| crystal | system | method | remark | result |
|---|---|---|---|---|
| Al2O3 on arsenic-terminated (001) GaAs | As atom (bonded to 1 Al at 2.38 Å, 1 As at 2.48 Å and 2 Ga at 2.48 to 2.53 Å; 2.5 Å from the defect's centre; 1.4 Å into the GaAs from the interface) at an As dangling bond (backed by two Ga and one As) (charge -1; 1.2 Å into the GaAs from the interface) in a stack | r2SCAN ΔSCF on HSE06 geometries | atoms' shifts narrowly missed their lab check; one small model of the interface | As 3d core-level shift (CLS) from the mean binding energy inside the GaAs in the absence of the defect -0.05 eV |
| bare β-Ga2O3(010) | ordered monolayer of the amine C18H39N (R-NH2 → RNH2*, R = octadecyl), 4.37 molecules per nm², 3 per cell | rev-vdW-DF2 | this kind of calculation missed its lab check; such tilts were far too large; includes a rearrangement of the surface | mean polar angle of the tail axes w.r.t. the surface normal 40 degrees |